DFT results

bare Mo(110), C atom (bonded to 2 H and 2 C) of intact adsorbed (2,4-dimethylpentadienyl)(ethylcyclopentadienyl)ruthenium, coverage 0.89 per nm²; r2SCAN ΔSCF on r2SCAN+rVV10 geometries (remark: not checked against measurements; partly dissociated, with a bond stretched by over 18%); core-level C 1s binding-energy shift (relative to C bonded to 2 H and 2 C in gaseous Ru(EtCp)(dmpd), after adding the adsorbate-free surface's work function) -0.67 eV; final-state (screening) part of the C 1s shift (relative to C bonded to 2 H and 2 C in gaseous Ru(EtCp)(dmpd), after adding the adsorbate-free surface's work function) -2.09 eV
β-Si₃N₄ (0001) facet functionalized with OH at 6.0/nm² and NH at 6.0/nm², C atom (bonded to 3 H and Ga; one of 3 alike) of intact adsorbed GaMe3, coverage 0.67 per nm²; PBEsol ΔSCF on r2SCAN+rVV10 geometries (remark: not checked against measurements; the surface is metastable, as it has a lower form); core-level C 1s binding-energy shift (relative to C bonded to 3 H and Ga in gaseous GaMe3) -0.82 eV
adsorbate-free Al(111), C atom (in C5H7O2; bonded to O and 2 C; one of 2 alike) of the adsorbed product of the step Cu(acac)2 → Cu(acac)* + acac*, coverage 0.91 per nm²; PBEsol ΔSCF on r2SCAN+rVV10 geometries (remark: not checked against measurements; the product may have lower forms); core-level C 1s binding-energy shift (relative to C bonded to 4 H in gaseous CH4, after adding the adsorbate-free surface's work function) -0.99 eV
surface-hydroxylated m-HfO₂(001) (7.6 OH_br/nm²), C atom (bonded to 2 H, C and S) of intact adsorbed EtSH, coverage 0.95 per nm²; PBEsol ΔSCF on r2SCAN+rVV10 geometries (remark: not checked against measurements); core-level C 1s binding-energy shift (relative to C bonded to 2 H, C and S in gaseous EtSH) -0.74 eV
hydroxylated wurtzite ZnO(10-10), with 3.0 terminal OH, 3.0 bridging OH and 3.0 H2O per nm², C atom (in C2H3O2; bonded to 2 O and C) of reacted acetic acid (split into C2H3O2 (on Zn) and H (on O)), coverage 0.75 per nm²; r2SCAN ΔSCF on r2SCAN+rVV10 geometries (remark: not checked against measurements; other products may be lower; less sure, as electrons probably drifted into a level that the hole pulls down); core-level C 1s binding-energy shift (relative to C bonded to 2 O and C in gaseous AcOH) -2.04 eV; final-state (screening) part of the C 1s shift (relative to C bonded to 2 O and C in gaseous AcOH) -1.89 eV
amorphous Si2N2O with 1.7 NH2, 3.4 OH and 3.4 NH per nm², C atom (bonded to 3 H and C) of intact adsorbed butanal, coverage 0.85 per nm²; HSE06 ΔSCF on r2SCAN+rVV10 geometries (remark: not checked against measurements; one small patch, and a learned potential made the glass; the surface is metastable, as it has a lower form); core-level C 1s binding-energy shift (relative to C bonded to 3 H and C in gaseous butanal) -0.85 eV
bare CoSi2(111), ending in a Si-Co-Si trilayer, C atom (in C4CoO4; bonded to O and Co, and to Co of the surface) of reacted Co2(CO)8 (split into 2 × C4CoO4 (on Co and Si)), coverage 0.91 per nm²; r2SCAN ΔSCF on r2SCAN+rVV10 geometries (remark: not checked against measurements; other products may be lower); core-level C 1s binding-energy shift (relative to C bonded to O and Co in gaseous Co2(CO)8, a mean over 6 such atoms, after adding the adsorbate-free surface's work function) -2.76 eV; initial-state part of the C 1s shift (relative to C bonded to O and Co in gaseous Co2(CO)8, a mean over 6 such atoms, after adding the adsorbate-free surface's work function) 0.06 eV; final-state (screening) part of the C 1s shift (relative to C bonded to O and Co in gaseous Co2(CO)8, a mean over 6 such atoms, after adding the adsorbate-free surface's work function) -2.82 eV
adsorbate-free Cu(100), C atom (in C6H5CoO; bonded to H, 2 C and Co; one of 5 alike) of the adsorbed product of the step CoCp(CO)2 → Co(C5H5)(CO)* + CO*, coverage 0.99 per nm²; r2SCAN ΔSCF on r2SCAN+rVV10 geometries (remark: not checked against measurements; the product may have lower forms); core-level C 1s binding-energy shift (relative to C bonded to H, 2 C and Co in gaseous CoCp(CO)2, after adding the adsorbate-free surface's work function) -1.67 eV; initial-state part of the C 1s shift (relative to C bonded to H, 2 C and Co in gaseous CoCp(CO)2, after adding the adsorbate-free surface's work function) 0.45 eV; final-state (screening) part of the C 1s shift (relative to C bonded to H, 2 C and Co in gaseous CoCp(CO)2, after adding the adsorbate-free surface's work function) -2.12 eV